Calculated properties

Ni3Pt2 [R-3m] by r2SCAN → reflectance (450 nm) 68 %, reflectance (550 nm) 72 %, reflectance (633 nm) 74 %, reflectance (650 nm) 74 %
Cu3SiO4 [I-42m] by r2SCAN → reflectance (450 nm) 9 %, reflectance (550 nm) 7 %, reflectance (633 nm) 7 %, reflectance (650 nm) 7 %
Ag2PF6 [C2/c] by r2SCAN → reflectance (450 nm) 7 %, reflectance (550 nm) 21 %, reflectance (633 nm) 34 %, reflectance (650 nm) 35 %
Ir3Zn [Imm2] by r2SCAN → reflectance (dip in reflectance) 61 %
MgAlF6 [Fm-3m] by r2SCAN → reflectance (450 nm) 0.0 %, reflectance (550 nm) 3 %, reflectance (633 nm) 0.0 %, reflectance (650 nm) 0.0 %
UMn2Si2 [I4/mmm] by r2SCAN → reflectance (450 nm) 44 %, reflectance (550 nm) 49 %, reflectance (633 nm) 53 %, reflectance (650 nm) 53 %